r2SCAN + T-matrix and Boltzmann transport run on 4H-SiC (P63mc), Pb on Si's site, 4H polytype, hexagonal (h) Si site, neutral, 1e20 defects/cm³ (remark: this method missed its lab check) finished: mode-averaged phonon-defect scattering rate at ν = 2 THz = 7.0 ns⁻¹, mode-averaged phonon-defect scattering rate at ν = 3 THz = 300 ns⁻¹, mode-averaged phonon-defect scattering rate at ν = 4 THz = 380 ns⁻¹, mode-averaged phonon-defect scattering rate at ν = 6 THz = 70 ns⁻¹, mode-averaged phonon-defect scattering rate at ν = 8 THz = 60 ns⁻¹, mode-averaged phonon-defect scattering rate at ν = 12 THz = 73 ns⁻¹
r2SCAN + T-matrix and Boltzmann transport run on C (Fd-3m), interstitial Cl, charge -1, no free-carrier scattering, 1e20 defects/cm³ (remark: this method missed its lab check on dopants that give free carriers) finished: mode-averaged phonon-defect scattering rate at ν = 4 THz = 0.66 ns⁻¹, mode-averaged phonon-defect scattering rate at ν = 6 THz = 6.5 ns⁻¹, mode-averaged phonon-defect scattering rate at ν = 8 THz = 200 ns⁻¹, mode-averaged phonon-defect scattering rate at ν = 12 THz = 160 ns⁻¹, mode-averaged phonon-defect scattering rate at ν = 16 THz = 160 ns⁻¹, mode-averaged phonon-defect scattering rate at ν = 24 THz = 150 ns⁻¹
PBEsol (partly with r2SCAN force constants) + T-matrix and Boltzmann transport run on α-Ga2O3 (#167), Ga-site Fe (Fe_Ga), defect conc. 1E20/cm³, zero charge, 5 unpaired e⁻ (remark: the same calculation in r2SCAN missed its lab check; leaves out scattering by the defect's spin or reorientation) finished: mode-averaged phonon-defect scattering rate at ν = 1.5 THz = 0.046 ns⁻¹, mode-averaged phonon-defect scattering rate at ν = 2 THz = 0.15 ns⁻¹, mode-averaged phonon-defect scattering rate at ν = 3 THz = 1.0 ns⁻¹, mode-averaged phonon-defect scattering rate at ν = 4 THz = 4.2 ns⁻¹, mode-averaged phonon-defect scattering rate at ν = 6 THz = 2.5 ns⁻¹, mode-averaged phonon-defect scattering rate at ν = 8 THz = 10 ns⁻¹